{"formula": "amorphous InGaZnO4", "case": "Zn atom (bonded to 4 O and 1 H; to 4 O without the defect; 2.01 Å from the defect) at interstitial H (charge -1; as H on metal; nearest metals Ga at 1.6 Å, Zn at 2.0 Å, Ga at 2.8 Å, In at 3.0 Å and Ga at 3.3 Å)", "xc": "LAK on r²SCAN geometries", "remark": "such values missed their lab check; a learned potential made the glass; usually not the lowest form at this charge; includes a lasting rearrangement of the glass", "C_Q (e²qQ/h) of ⁶⁷Zn [MHz]": -27.8}